First-principles data

formula	case	theory	remark	Zn 1s binding energy shift in the initial-state approximation, relative to the Zn mean in the pristine film [eV]	ΔE_B(Zn 1s, initial state) with respect to the same site in the defect-free cell [eV]
amorphous Ga-Zn-O with Ga:Zn = 1:5	Zn atom (bonded to 4 O; 3.37 Å from the defect) at an O vacancy (charge 0; the missing O was bonded to 2 Ga and 1 Zn; nearest metals Ga at 1.6 Å, Ga at 1.8 Å, Zn at 2.5 Å, Zn at 3.0 Å and Zn at 3.4 Å)	r2SCAN meta-GGA	not checked against measurements; a learned potential made the glass; with the core hole its sign may differ	-0.35	0.08
amorphous In-Zn-O with In:Zn = 1:2	Zn atom (bonded to 4 O; 3.92 Å from the defect) at an O vacancy holding two H (charge +2; as one H on metal and a hydroxyl; the missing O was bonded to 2 In and 1 Zn; nearest metals Zn at 1.9 Å, In at 2.0 Å, In at 2.0 Å, In at 3.2 Å and Zn at 3.9 Å)	r2SCAN meta-GGA	not checked against measurements; a learned potential made the glass; without the cell's charged background, about 0.2 eV higher per unit of positive charge; with the core hole its sign may differ	-0.13	0.07
amorphous In-Zn oxide (In:Zn = 1:3)	Zn atom (bonded to 4 O; 3.95 Å from the defect) at an O vacancy holding one H (charge +1; as H on metal; the missing O was bonded to 3 In and 1 Zn; nearest metals In at 2.0 Å, In at 2.3 Å, Zn at 2.6 Å, In at 2.7 Å and In at 3.6 Å)	r2SCAN meta-GGA	not checked against measurements; a learned potential made the glass; without the cell's charged background, about 0.2 eV higher per unit of positive charge; with the core hole its sign may differ	0.17	0.30
amorphous InGaZnO_x (In/Ga/Zn molar ratio 1/3/6)	Zn atom (neighbours O at 1.95, 2.11 and 2.23 Å; H at 1.73 Å; nearest metal Zn at 2.67 Å; 1.66 Å from the defect) at an O vacancy with one H 2.3 Å away (charge -1; as H on metal; the missing O was bonded to 1 Ga and 3 Zn; the metals nearest to the vacant site are Ga at 1.5 Å, Zn at 1.7 Å, Zn at 1.7 Å, Zn at 2.6 Å and In at 3.4 Å)	r2SCAN meta-GGA	not checked against measurements; a learned potential made the glass; metals trap two of the electrons, and in HSE06 such forms are almost never as stable as charge +1; without the cell's charged background, about 0.2 eV higher per unit of positive charge; with the core hole its sign may differ	0.85	0.82
amorphous Ga-Zn-O with Ga:Zn = 1:2	Zn atom (bonded to 4 O; 2.44 Å from the defect) at interstitial H (charge +1; as a hydroxyl; nearest metals Zn at 2.4 Å, Zn at 2.5 Å, Ga at 2.6 Å, Zn at 2.7 Å and Ga at 3.4 Å)	r2SCAN meta-GGA	not checked against measurements; a learned potential made the glass; includes a lasting rearrangement of the glass; without the cell's charged background, about 0.2 eV higher per unit of positive charge; with the core hole its sign may differ	0.03	0.25